Computed values

When a Zr self-interstitial in ZrAl (Cmcm) (displacing one Al atom from its lattice site) is calculated with LAK + defect scattering theory (remark: not checked against measurements; less reliable, as a host atom has left its site; may depend on the cell's size; another form may be the real one), the direction-averaged residual resistivity per atomic percent in the dilute limit is 56.3 μΩ cm per at.%.

We ran r2SCAN + defect scattering theory on Cu incorporated on the Si sublattice in NbSi₂ (P6₂22) (remark: not checked against measurements) and found that its direction-averaged residual resistivity per atomic percent in the dilute limit is 32.7 μΩ cm per at.%, its dρ_0,a/dc (c → 0) is 38.8 μΩ cm per at.% and its Δρ_0,c per at.% in the dilute limit is 20.5 μΩ cm per at.%.